DFT results

With DFT (r2SCAN), we obtain for monoclinic WVN in P2/m, No. 10 a cell volume per atom of 11 A^3/atom.